When Gd2SiAt2 in P-3m1 is calculated with r²SCAN+rVV10, the conduction-band density-of-states effective mass is 1.3 m₀, the conduction band effective density of states Nc at 300 K is 3.6e+19 cm^-3, the energy separation to the next conduction band of the same spin is 0.00 eV, the mh* is 1.0 m₀, the hole density-of-states effective mass is 1.6 m₀ and the 300 K effective density of valence-band states NV is 4.9e+19 cm^-3.

We ran r²SCAN+rVV10 on Rb2MgPa2Se6 in C2/m and found that its conduction-band density-of-states effective mass is 6.1 m₀, its conduction band effective density of states Nc at 300 K is 3.8e+20 cm^-3, its energy separation to the next conduction band of the same spin is 0.06 eV, its hole density-of-states effective mass is 18 m₀, its 300 K effective density of valence-band states NV is 1.9e+21 cm^-3 and its ΔE to next VB (same spin) is 0.08 eV.

When C16H22Br2N2 in P-1 is calculated with r²SCAN+rVV10, the conduction-band density-of-states effective mass is 9.4 m₀, the conduction band effective density of states Nc at 300 K is 7.2e+20 cm^-3, the splitting between the lowest and second-lowest conduction bands is 0.01 eV, the mh* is 5.2 m₀, the hole density-of-states effective mass is 5.2 m₀ and the 300 K effective density of valence-band states NV is 3e+20 cm^-3.

When potassium cerium indium sulfide (K3Ce2InS6) in C2/m is calculated with r²SCAN+rVV10, the conduction-band density-of-states effective mass is 2.4 m₀, the conduction band effective density of states Nc at 300 K is 9e+19 cm^-3, the energy separation to the next conduction band of the same spin is 0.64 eV, the hole density-of-states effective mass is 35 m₀, the 300 K effective density of valence-band states NV is 5.1e+21 cm^-3 and the ΔE to next VB (same spin) is 2.08 eV.

We ran r2SCAN on cesium palladium gallium fluoride (CsPdGaF6) in P312 and found that its conduction-band density-of-states effective mass is 22 m₀, its conduction band effective density of states Nc at 300 K is 2.6e+21 cm^-3, its energy separation to the next conduction band of the same spin is 0.04 eV, its hole density-of-states effective mass is 24 m₀, its 300 K effective density of valence-band states NV is 2.9e+21 cm^-3 and its ΔE to next VB (same spin) is 0.05 eV.

We ran r2SCAN on Ag2Zn2Mo3O12 in P1 and found that its conduction-band density-of-states effective mass is 5.2 m₀, its conduction band effective density of states Nc at 300 K is 2.9e+20 cm^-3, its splitting between the lowest and second-lowest conduction bands is 0.16 eV, its mh* is 10 m₀, its hole density-of-states effective mass is 7.2 m₀ and its 300 K effective density of valence-band states NV is 4.9e+20 cm^-3.

We ran r2SCAN on sodium calcium hafnium oxide (Na2Ca3HfO6) in C2/m and found that its conduction-band density-of-states effective mass is 0.95 m₀, its conduction band effective density of states Nc at 300 K is 2.3e+19 cm^-3, its splitting between the lowest and second-lowest conduction bands is 0.80 eV, its mh* is 2.2 m₀, its hole density-of-states effective mass is 2.3 m₀ and its 300 K effective density of valence-band states NV is 8.7e+19 cm^-3.

We ran r2SCAN on rubidium gadolinium chromium oxide (Rb5GdCr4O16) in P2/m and found that its conduction-band density-of-states effective mass is 4.7 m₀, its conduction band effective density of states Nc at 300 K is 2.5e+20 cm^-3, its energy separation to the next conduction band of the same spin is 0.00 eV, its energy separation to the opposite-spin conduction band minimum is 0.03 eV, its mh* is 14 m₀ and its hole density-of-states effective mass is 9.0 m₀.

We ran r2SCAN on sodium chromium titanium sulfide (Na2Cr2TiS6) in C2/m and found that its conduction-band density-of-states effective mass is 9.5 m₀, its conduction band effective density of states Nc at 300 K is 7.3e+20 cm^-3, its energy separation to the next conduction band of the same spin is 0.00 eV, its mh* is 1.1 m₀, its hole density-of-states effective mass is 2.4 m₀ and its 300 K effective density of valence-band states NV is 9.4e+19 cm^-3.

When dibarium ferrite in Imma is calculated with r²SCAN+U, the conduction-band density-of-states effective mass is 2.8 m₀, the conduction band effective density of states Nc at 300 K is 1.2e+20 cm^-3, the energy separation to the next conduction band of the same spin is 0.04 eV, the mh* is 0.86 m₀, the hole density-of-states effective mass is 1.9 m₀ and the 300 K effective density of valence-band states NV is 6.6e+19 cm^-3.

When RbLiSO4 in P21/c is calculated with r2SCAN, the conduction-band density-of-states effective mass is 0.58 m₀, the conduction band effective density of states Nc at 300 K is 1.1e+19 cm^-3, the splitting between the lowest and second-lowest conduction bands is 1.30 eV, the mh* is 15 m₀, the hole density-of-states effective mass is 12 m₀ and the 300 K effective density of valence-band states NV is 1.1e+21 cm^-3.

When strontium chromium nitride (SrCrN2) in P21/c is calculated with r2SCAN, the conduction-band density-of-states effective mass is 5.1 m₀, the conduction band effective density of states Nc at 300 K is 2.9e+20 cm^-3, the energy separation to the next conduction band of the same spin is 0.00 eV, the mh* is 2.1 m₀, the hole density-of-states effective mass is 5.4 m₀ and the 300 K effective density of valence-band states NV is 3.2e+20 cm^-3.

When C10H8N4O2 in P-1 is calculated with r²SCAN+rVV10, the conduction-band density-of-states effective mass is 9.8 m₀, the conduction band effective density of states Nc at 300 K is 7.7e+20 cm^-3, the splitting between the lowest and second-lowest conduction bands is 0.00 eV, the mh* is 9.3 m₀, the hole density-of-states effective mass is 11 m₀ and the 300 K effective density of valence-band states NV is 8.8e+20 cm^-3.

When C19H13ClN2 in P-1 is calculated with r²SCAN+rVV10, the conduction-band density-of-states effective mass is 2.7 m₀, the conduction band effective density of states Nc at 300 K is 1.1e+20 cm^-3, the splitting between the lowest and second-lowest conduction bands is 0.07 eV, the mh* is 16 m₀, the hole density-of-states effective mass is 8.2 m₀ and the 300 K effective density of valence-band states NV is 5.9e+20 cm^-3.

When cesium lanthanum yttrium selenide (Cs3La2YSe6) in C2/m is calculated with r²SCAN+rVV10, the conduction-band density-of-states effective mass is 1.3 m₀, the conduction band effective density of states Nc at 300 K is 3.7e+19 cm^-3, the splitting between the lowest and second-lowest conduction bands is 0.31 eV, the mh* is 1.0 m₀, the hole density-of-states effective mass is 1.9 m₀ and the 300 K effective density of valence-band states NV is 6.8e+19 cm^-3.

We ran r²SCAN+U on strontium magnesium manganese oxide (SrMg14MnO16) in Pmmm and found that its conduction-band density-of-states effective mass is 0.36 m₀, its conduction band effective density of states Nc at 300 K is 5.3e+18 cm^-3, its energy separation to the next conduction band of the same spin is 1.68 eV, its mh* is 7.8 m₀, its hole density-of-states effective mass is 10 m₀ and its 300 K effective density of valence-band states NV is 8.3e+20 cm^-3.

When strontium calcium cadmium fluoride (SrCaCd2F8) in I-4m2 is calculated with r2SCAN, the conduction-band density-of-states effective mass is 0.53 m₀, the conduction band effective density of states Nc at 300 K is 9.8e+18 cm^-3, the splitting between the lowest and second-lowest conduction bands is 3.23 eV, the mh* is 4.0 m₀, the hole density-of-states effective mass is 12 m₀ and the 300 K effective density of valence-band states NV is 1e+21 cm^-3.

We ran r2SCAN on LiGd4CuO8 in Cmmm and found that its conduction-band density-of-states effective mass is 3.7 m₀, its conduction band effective density of states Nc at 300 K is 1.8e+20 cm^-3, its energy separation to the next conduction band of the same spin is 3.81 eV, its mh* is 1.3 m₀, its hole density-of-states effective mass is 3.4 m₀ and its 300 K effective density of valence-band states NV is 1.6e+20 cm^-3.

When Ba2MnMoO6 in R-3m is calculated with r²SCAN+U, the conduction-band density-of-states effective mass is 1.7 m₀, the conduction band effective density of states Nc at 300 K is 5.8e+19 cm^-3, the energy separation to the next conduction band of the same spin is 0.05 eV, the mh* is 4.5 m₀, the hole density-of-states effective mass is 5.6 m₀ and the 300 K effective density of valence-band states NV is 3.3e+20 cm^-3.

When Sc2MoO6 in P42/mnm is calculated with r2SCAN, the conduction-band density-of-states effective mass is 5.0 m₀, the conduction band effective density of states Nc at 300 K is 2.8e+20 cm^-3, the splitting between the lowest and second-lowest conduction bands is 0.03 eV, the mh* is 2.2 m₀, the hole density-of-states effective mass is 2.2 m₀ and the 300 K effective density of valence-band states NV is 8.1e+19 cm^-3.

When Li2Cs2SiSe4 in P-1 is calculated with r²SCAN+rVV10, the conduction-band density-of-states effective mass is 0.50 m₀, the conduction band effective density of states Nc at 300 K is 8.8e+18 cm^-3, the splitting between the lowest and second-lowest conduction bands is 0.65 eV, the mh* is 2.0 m₀, the hole density-of-states effective mass is 2.1 m₀ and the 300 K effective density of valence-band states NV is 7.5e+19 cm^-3.

We ran r²SCAN+rVV10 on Ag2Cs2GeS4 in Fddd and found that its conduction-band density-of-states effective mass is 0.37 m₀, its conduction band effective density of states Nc at 300 K is 5.7e+18 cm^-3, its splitting between the lowest and second-lowest conduction bands is 0.80 eV, its mh* is 1.7 m₀, its hole density-of-states effective mass is 3.1 m₀ and its 300 K effective density of valence-band states NV is 1.4e+20 cm^-3.

When potassium lead yttrium bromide (KPb2YBr8) in P2/m is calculated with r²SCAN+rVV10, the conduction-band density-of-states effective mass is 1.1 m₀, the conduction band effective density of states Nc at 300 K is 3.1e+19 cm^-3, the splitting between the lowest and second-lowest conduction bands is 0.13 eV, the mh* is 1.6 m₀, the hole density-of-states effective mass is 2.5 m₀ and the 300 K effective density of valence-band states NV is 9.7e+19 cm^-3.

When MgKAsI6 in P312 is calculated with r²SCAN+rVV10, the conduction-band density-of-states effective mass is 2.9 m₀, the conduction band effective density of states Nc at 300 K is 1.3e+20 cm^-3, the splitting between the lowest and second-lowest conduction bands is 0.14 eV, the mh* is 5.1 m₀, the hole density-of-states effective mass is 10 m₀ and the 300 K effective density of valence-band states NV is 8.1e+20 cm^-3.